Within r²SCAN, tetragonal Hf5Ni3 in P4/mmm is found to have a formation energy of -0.3 eV per atom.
tetragonal BeZn2CdS4 in P-42m was studied in r²SCAN, where its computed band gap equals 2.7 eV.
YAgSi in P-6m2 was studied in RPA@r²SCAN (remark: doubtful: it includes the strain energy of another functional's geometry), where its formation energy equals -0.5 eV per atom.
orthorhombic ordered K0.5Na0.5Mg0.25Zn0.75P in Fmm2 (uniaxially strained by +3% along [100], zero transverse strain) was studied in DD-RSH-CAM, where its computed smallest direct gap equals 1.707 eV.
Within DFT-LDA, hexagonal FeCo4Mn in P6/mmm (+1.2% strain applied along the [0001] axis) (remark: doubtful) is found to have a density of states within about 0.2 eV of the Fermi level of 1.202 states/eV per atom, a spin polarisation near the Fermi level of -26.62 % and a largest spin moment on one atom of 2.476 μB.
Within r²SCAN+D4, monoclinic CsRbCdCa2O4 in Cm is found to have a computed band gap of 2.1 eV.
Within SCAN+rVV10, hexagonal ordered CsAgSe0.5Te0.5 in P-6m2 is found to have a formation energy of -0.8 eV per atom.
rhombohedral CB4Cl6O in R3m (at 4.5 GPa) was studied in HSE06+D3(BJ), where its computed smallest direct gap equals 5.161 eV.